crystal, case, method, remark, result
a-SiO2 slab with 4.1 surface OH per nm², "MoCl5 adsorbed on a full inhibitor layer of butyltrihydroxysilane (bound by Si(nBu)(OH)3 + H* → SiC4H11O2* + H2O; 2.8 per nm²), less one molecule per cell,, surface cell area 1.45 nm², p = 10 Pa", transition-state theory on rev-vdW-DF2//r2SCAN+rVV10, not checked against measurements; one patch of a glass that a learned potential made; the slab has a lower form; with estimated vibrations, "lg θeq for molecular adsorption at 400 °C, with no reactions considered -5.7"
a-HfO2 slab with 6.7 surface OH per nm², "tetrakis(dimethylamido)hafnium adsorbed on a full inhibitor layer of methanethiol (bound by MeSH + OH* → CH3S* + H2O; 3.3 per nm²), less one molecule per cell,, surface cell area 1.19 nm², p = 10 Pa", transition-state theory on rev-vdW-DF2//r2SCAN+rVV10, not checked against measurements; one patch of a glass that a learned potential made; with estimated vibrations, "lg θeq for molecular adsorption at 250 °C, with no reactions considered -5.5"
a-Al2O3 slab with 7.2 surface OH per nm², "MoO2Cl2 adsorbed on a full inhibitor layer of aniline (bound by aniline + OH* → C6H6N* + H2O; 4.5 per nm²), less one molecule per cell,, surface cell area 1.11 nm², p = 10 Pa", transition-state theory on rev-vdW-DF2//r2SCAN+rVV10, not checked against measurements; one patch of a glass that a learned potential made; the slab has a lower form; with estimated vibrations, "lg θeq for molecular adsorption at 400 °C, with no reactions considered -11.1"
bare Ru(0001), "MoO2Cl2 adsorbed on a full inhibitor layer of aniline (bound by aniline → C6H6N* + ½ H2; 1.9 per nm²), 1.57 nm² cell, gas at 10 Pa", transition-state theory on r2SCAN+rVV10, not checked against measurements; with estimated vibrations, "lg θeq for molecular adsorption at 400 °C, with no reactions considered 0.0"
amorphous Si3N4 with 4.3 NH2 and 4.3 NH per nm², "MoCl5 adsorbed, 1.16 nm² cell, gas at 10 Pa", transition-state theory on optB88-vdW//r2SCAN+rVV10, not checked against measurements; includes a surface proton's move; one patch of a glass that a learned potential made; the slab has a lower form, "lg θeq for molecular adsorption at 250 °C, with no reactions considered 0.0"
clean (100) surface of TiN, "MoOCl4 adsorbed on a full inhibitor layer of pyridine (bound by pyridine → C5H4N* + ½ H2; 4.5 per nm²), surface cell area 1.78 nm², p = 10 Pa", transition-state theory on r2SCAN+rVV10, "not checked against measurements; each molecule is taken to wait as the bound ion; the adsorbed precursor is ionized, so this holds only at about one per cell; with estimated vibrations", "lg θeq for molecular adsorption at 400 °C, with no reactions considered 0.0"
bare Mo(110), "MoCl5 adsorbed on a full inhibitor layer of diethyl sulfide (bound by Et2S → C2H5S* + C2H5*; 2.6 per nm²), less one molecule per cell,, 1.54 nm² cell, gas at 10 Pa", transition-state theory on rev-vdW-DF2//r2SCAN+rVV10, not checked against measurements; the reference layer relaxed to a lower form; with estimated vibrations, "lg θeq for molecular adsorption at 400 °C, with no reactions considered 0.0"
bare W(110) slab, "HfCl4 adsorbed on a full inhibitor layer of 1-hexyne (bound by BuCCH → C6H9* + ½ H2; 5.4 per nm²), surface cell area 1.48 nm², p = 10 Pa", transition-state theory on optB88-vdW//r2SCAN+rVV10, not checked against measurements; with estimated vibrations, "lg θeq for molecular adsorption at 250 °C, with no reactions considered -8.1"
bare Cu(111) slab, "Hf(NO3)4 adsorbed on a full inhibitor layer of acetic acid (bound by AcOH → C2H3O2* + ½ H2; 6.7 per nm²), surface cell area 1.48 nm², p = 10 Pa", transition-state theory on rev-vdW-DF2//r2SCAN+rVV10, "not checked against measurements; the adsorbed precursor has a lower state, perhaps behind a barrier; with estimated vibrations", "lg θeq for molecular adsorption at 250 °C, with no reactions considered -9.1"
"monoclinic ZrO2(-111), hydroxylated (4.5 bridging OH per nm²)", "MoCl5 adsorbed on a full inhibitor layer of butanethiol (bound by BuSH + OH* → C4H9S* + H2O; 3.0 per nm²), less one molecule per cell,, surface cell area 1.33 nm², p = 10 Pa", transition-state theory on rev-vdW-DF2//r2SCAN+rVV10, not checked against measurements; with estimated vibrations, "lg θeq for molecular adsorption at 400 °C, with no reactions considered -0.1"